First-principles data

Crystal; Symmetry; Case; Method; Result
HfNi6Ge6; P6/mmm; (10-11) surface, 11.4 Å film; DFT-HSE06; average DOS within approximately ±0.2 eV of the Fermi level 0.397 states/eV per atom
NpPd2Ge2; I4/mmm; -; DFT-HSE06; "average DOS within approximately ±0.2 eV of the Fermi level 0.539 states/eV per atom; spin polarisation near the Fermi level -11.08 %; largest atomic spin magnetic moment 3.801 μB"
Hf2Se; P63/mmc; -; DFT-r2SCAN; average DOS within approximately ±0.2 eV of the Fermi level 0.363 states/eV per atom
CuGa₂Te₄; -; (101) thin film, about 10 Å thick (on the ordered crystal's own axes); DFT-r2SCAN; average DOS within approximately ±0.2 eV of the Fermi level 0.633 states/eV per atom
tetragonal Hf₂Al(100) slab; I4/mcm; 6.8 Å film; DFT-r2SCAN; average DOS within approximately ±0.2 eV of the Fermi level 0.732 states/eV per atom
tetragonal Ti₃MoGa₂(110) slab; P4/mmm; 9.0 Å film; DFT-HSE06; average DOS within approximately ±0.2 eV of the Fermi level 0.593 states/eV per atom
tetragonal Ti₆RhCu(100) slab; I4/mmm; 10.6 Å film; r²SCAN+SOC; average DOS within approximately ±0.2 eV of the Fermi level 1.141 states/eV per atom
trigonal Ca₂MgAg₃(101̄0) slab; P3̄m1; 4.3 Å film; DFT-HSE06; average DOS within approximately ±0.2 eV of the Fermi level 0.369 states/eV per atom